DD-PBE0 on HSE06 geometries predicts that S on As's site next to a vacancy of Ga in zinc-blende GaAs in F-43m (charge -1, spin 1/2, about Cs symmetry, nucleus: As with 3 Ga at 2.43 to 2.47 Å, with the most spin, mean of 2 alike) has a quadrupole coupling eQVzz/h of ⁷⁵As of 39.9 MHz and a net spin on the atom (in its Voronoi cell) of 0.228 electrons.